{"formula": "SrPbF6", "sg": "R-3, no. 148", "case": "under +4.5% shear between [1-100] and [11-20]", "xc": "DFT (r2SCAN)", "strain energy [meV/atom]": 1.749, "τ_shear [GPa]": 0.431}
{"formula": "CuAg2Pd", "sg": "I4/mmm", "xc": "PET-MAD-S 1.6 (machine-learned potential)", "volume per atom [Å³/atom]": 15.3}
{"formula": "MnReRh4Al6", "sg": "I4/mmm, no. 139", "xc": "rMS-RPBEl", "magnetization M [μ_B/atom]": 0.27}
{"formula": "SrNiSi2", "sg": "R3m, no. 160", "xc": "DFT-PBEsol", "lowest q = 0 optical phonon frequency ν_opt (minus sign if imaginary) [cm⁻¹]": 117.8, "phonon-limited basal-plane resistivity at 300 K [uOhm cm]": 22.20, "phonon resistivity ρph parallel to c at T = 300 K [uOhm cm]": 66.28, "λep": 0.346, "electron mean free path at 300 K [nm]": 8.981}
{"formula": "InSn2", "sg": "Pnnm, no. 58", "xc": "rev-vdW-DF2", "electronic DOS in a window of about ±0.2 eV centered on the Fermi energy [states/eV per atom]": 0.586}
{"formula": "GePbSi3C4Sn", "sg": "P1, no. 1", "xc": "DFT-PBEsol", "polycrystalline longitudinal elastic wave velocity vl [km/s]": 6.672, "transverse sound velocity vt of the polycrystalline aggregate [km/s]": 4.003, "ΘD (elastic) [K]": 541.3}
{"formula": "Ti3Au2NiGaAl2", "sg": "Amm2", "case": "on the lattice of Ti3Rh2NiGaAl2", "xc": "hybrid DFT (HSE06)", "electronic DOS in a window of about ±0.2 eV centered on the Fermi energy [states/eV per atom]": 0.430}
{"formula": "Zr2TiS3H3I3", "sg": "Cm, no. 8", "xc": "HSE06+D3(BJ)", "lowest q = 0 optical phonon frequency ν_opt (minus sign if imaginary) [cm⁻¹]": 113.5}